Calculated properties

crystal	symmetry	system	theory	remark	energy of dissociatively adsorbed CH4 with adjacent fragments, using the r²SCAN functional [eV]
SrO	P-3m1	(01-12) face	r2SCAN	on (01−12), C next to Sr, H to O	0.00
SnIr2Te2S	Pc	(010) face	r2SCAN	on (010), C next to Ir, H to Ir and Sn	0.04
Pr3Cu3Sb4	I-43d	(110) face	r2SCAN	on (110), nearest to Cu and Sb	0.20
DyRh2B2	I4/mmm	(001) face	r2SCAN	on the Dy side of (001), nearest to B and Dy	-0.53
Cu2ZnSiTeSe3	Cm	(010) surface	r2SCAN	on (010), C next to Cu, H to Cu and Zn	1.21
Mo2SbS2	P21/m	(10-1) face	r2SCAN	on (10−1), nearest to Mo and Sb	1.46
AlRhO3	R-3	(0001) face	r2SCAN	on (0001), C next to Al, H to O	-0.04
Sr5N3	Cmcm	(010) face	r2SCAN	on (010), C next to Sr, H to N	-1.24
TaReBe	Cmcm	(021) face	r2SCAN	on (021), C next to Ta, H to Re and Ta	-0.74
Sc2HfAl2C4	R-3m	(0001) surface	r2SCAN	on (0001), C next to Al, H to C	0.04
hexagonal ZnTiO3	-	(0001) face	r2SCAN	on (0001), C next to Zn, H to O	0.43
LaTh	P4/mmm	(101) face	r2SCAN	on (101), next to La and Th	-0.69
HfNi6Pt4ZnAl8	I4/mmm	(1110) face	r2SCAN	on (1 1 10), C next to Hf, H to Pt	0.02
Cs8Mo3O12(AsO4)	P-1	(100) surface	r2SCAN	on (100), C next to Cs, H to O	-0.39
Co3NiAlSi3	P1	(021) surface	r2SCAN	on the CoSi side of (021), next to Al and Co	-0.26
La3RuPt2In3	Pnma	(230) face	r2SCAN	on (230), C next to La, H to La and Ru	0.22
Ca12NiCu11As12	P-62m	(11-24) surface	r2SCAN	on the NiCu5As6 side of (11−24), next to Ca and Ni	-0.41
V2WSi	P42/mmc	(001) face	r2SCAN	on (001), next to V and W	-1.69
CaHf15C8N8	Pm	(010) face	r2SCAN	on the CaHf3CN3 side of (010), C next to Hf, H to C	0.10
HfNi12In2Ga13	I-4m2	(101) face	r2SCAN	on the Ni side of (101), C next to In and Ni, H to Ga and Ni	1.20
BaLa2O4	Cmcm	(130) face	r2SCAN	on (130), C next to Ba and La, H to O	0.56